Simulation summary

When the (110) surface of Fe3CoNi (space group P4mm) (6.9 Å film) is calculated with HSE, the work function is 4.3 eV.

When a neutral vacancy on the indium sublattice in HfInZr$_{6}$ (space group No. 123) (supercell size: 32 atoms) is calculated with GGA-PBEsol, the mean density of states in a window of roughly ±0.4 eV centred on E$_{F}$ is 1.230 states/eV per atom.

When BaPtAl2 (space group Cmcm) is calculated with GGA-PBEsol, the K$_{0}$ is 60 GPa.

When a neutral vacancy on the magnesium sublattice (next to 12 Mg) in AlMg$_{7}$ (space group No. 139) (supercell size: 40 atoms, chemical potential limit: Al-rich) is calculated with GGA-PBEsol (remark: doubtful), the ΔE$_{f}$ is 0.8 eV.